{"formula": "the aqueous cleavage of the Hf-O bond of Hf(OH)2F-OHf(OH)3 (a cluster model of HfO2) by H2O2 (keeping its O-O bond)", "case": "3 further explicit waters, etchant at 1 mol/L, a path on which the metal first binds the new group", "xc": "LC-ωPBE-D3(BJ)/SMD//B3LYP-D4", "remark": "this method missed its lab check; includes the metal's uptake of water; the metal may hold too few waters; forms with a further bridge, which can be much lower, were left out", "ΔG of INT3 vs. separated reactants (bond intact, new ligand other than H2O on the metal, 25 °C) [kJ mol⁻¹]": -125.5, "ΔG(TS4) vs. separated reactants (Hf–O cleavage, 25 °C) [kJ mol⁻¹]": -62.3, "G(product complex) − G(separated reactants) at 25 °C [kJ mol⁻¹]": -87.9}
{"formula": "aqueous-phase scission of the Si-N linkage of the cluster Si(NH2)2F-N(SiH3)2 (model for Si3N4) by HO2⁻, keeping the anion's O-O bond unbroken", "case": "3 additional explicit water molecules, 1 M etchant, associative mechanism", "xc": "PBE0-D3(BJ)/SMD//B3LYP-D4", "remark": "this method missed its lab check", "G(INT3, adduct) − G(separated reactants) at 25 °C [kJ mol⁻¹]": -29.9, "free energy of the H-transfer transition state TS4 relative to the isolated reactants at 25 °C [kJ mol⁻¹]": -10.8, "ΔG_IM4 relative to the sum of the isolated reactants (adduct, T = 25 °C) [kJ mol⁻¹]": -7.1, "ΔG_TS5 vs. separate reactants (Si-N breaking, H transfer, 25 °C) [kJ mol⁻¹]": 43.9, "G(product complex) − G(separated reactants) at 25 °C [kJ mol⁻¹]": -25.8}
{"formula": "Si–N scission reaction between F⁻ and a water-solvated silicon nitride cluster (SiF3-NHSiH3)", "case": "6 additional explicit water molecules, 1 M etchant, associative mechanism", "xc": "PBE0-D3(BJ)/SMD//B3LYP-D4", "remark": "this method missed its lab check", "G(INT3, adduct) − G(separated reactants) at 25 °C [kJ mol⁻¹]": -5.4, "ΔG_IM4 relative to the sum of the isolated reactants (adduct, T = 25 °C) [kJ mol⁻¹]": -54.8, "Gibbs energy change from the separated reactants to the fifth transition state (Si–N bond rupture) at 25 °C [kJ mol⁻¹]": -33.4, "G(product complex) − G(separated reactants) at 25 °C [kJ mol⁻¹]": -50.0}
{"formula": "gallium silicate model compound Si(OH)3-OGa(OH)2(H2O) undergoing Si–O cleavage by HF combined with H3O⁺ in aqueous medium", "case": "microsolvated by 3 additional H2O, c(preassociated etchant) = 1 mol/L, associative path", "xc": "ωB97M-V/C-PCM//B3LYP-D4", "remark": "this method missed its lab check; includes the metal's uptake of water; the metal may hold too few waters; forms with a further bridge, which can be much lower, were left out", "G(INT3, adduct) − G(separated reactants) at 25 °C [kJ mol⁻¹]": -29.1, "free energy of the H-transfer transition state TS4 relative to the isolated reactants at 25 °C [kJ mol⁻¹]": -11.7, "ΔG_IM4 relative to the sum of the isolated reactants (adduct, T = 25 °C) [kJ mol⁻¹]": -58.7, "Gibbs energy change from the separated reactants to the fifth transition state (Si–O bond rupture) at 25 °C [kJ mol⁻¹]": -24.6, "G(product complex) − G(separated reactants) at 25 °C [kJ mol⁻¹]": -51.9}
{"formula": "aqueous-phase scission of the Si-N linkage of the cluster Si(NH2)2(OH)-NH2 (model for Si3N4) by HO2⁻, keeping the anion's O-O bond unbroken", "case": "3 additional explicit water molecules, 1 M etchant, associative mechanism", "xc": "r2SCAN-D4/SMD//B3LYP-D4", "remark": "this method missed its lab check", "G(INT3, adduct) − G(separated reactants) at 25 °C [kJ mol⁻¹]": -7.9, "ΔG(TS4) vs. separated reactants (Si–N cleavage, 25 °C) [kJ mol⁻¹]": -1.9, "G(product complex) − G(separated reactants) at 25 °C [kJ mol⁻¹]": -44.1}
{"formula": "attack of HF2⁻(aq) that breaks the Zr–O bond of Zr(OSiH3)2(OH)-OSiH3 (a cluster representing zirconium silicate)", "case": "3 additional explicit water molecules, 1 M etchant, pathway in which the metal first binds the incoming group", "xc": "ωB97M-V/SMD//B3LYP-D4", "remark": "this method missed its lab check; includes the metal's uptake of water; the metal may hold too few waters; forms with a further bridge, which can be much lower, were left out", "ΔG of INT3 vs. separated reactants (bond intact, new ligand other than H2O on the metal, 25 °C) [kJ mol⁻¹]": -75.7, "ΔG(TS4) vs. separated reactants (Zr–O cleavage, 25 °C) [kJ mol⁻¹]": -42.2, "G(product complex) − G(separated reactants) at 25 °C [kJ mol⁻¹]": -73.6}
{"formula": "Si-N bond breaking in silicon nitride (modeled by the cluster Si(NH2)2(OH)-NH2) by an aqueous etchant of HF plus HCl", "case": "microsolvated by 3 additional H2O, c(preassociated etchant) = 1 mol/L, associative path", "xc": "ωB97M-V/C-PCM//B3LYP-D4", "remark": "this method missed its lab check", "G(INT3, adduct) − G(separated reactants) at 25 °C [kJ mol⁻¹]": -101.8, "ΔG‡ of TS4 measured from the separated reactants (Si–F bond-forming step, 25 °C) [kJ mol⁻¹]": -79.0, "ΔG_IM4 relative to the sum of the isolated reactants (adduct, T = 25 °C) [kJ mol⁻¹]": -165.4, "Gibbs energy change from the separated reactants to the fifth transition state (Si–N bond rupture) at 25 °C [kJ mol⁻¹]": -139.7, "G(product complex) − G(separated reactants) at 25 °C [kJ mol⁻¹]": -179.2}
{"formula": "the aqueous cleavage of the Si-N bond of Si(NHSiH3)3-NH2 (a cluster model of silicon nitride) by NH2O⁻", "case": "3 further explicit waters, etchant at 1 mol/L, associative path", "xc": "LC-ωPBE-D3(BJ)/SMD//B3LYP-D4", "remark": "this method missed its lab check", "G(INT3, adduct) − G(separated reactants) at 25 °C [kJ mol⁻¹]": 31.1, "ΔG(TS4) vs. separated reactants (Si–N cleavage, 25 °C) [kJ mol⁻¹]": 36.7, "G(product complex) − G(separated reactants) at 25 °C [kJ mol⁻¹]": -20.9}